Crystal, Case, Theory, Mean Li–Ge distance over 4 neighbors of the defect Li atom in a 64-site cell with one k-point [angstrom], Mean Si–Ge distance over 4 neighbors of the defect Si atom in a 64-site cell with one k-point [angstrom], Total spin moment m_spin [Bohr magnetons]
diamond-cubic Ge, "Li–Si complex (Li(i)–Si(Ge)), at the measured lattice, charge +1, C2v symmetry", r2SCAN meta-GGA, 2.527, 2.426, 0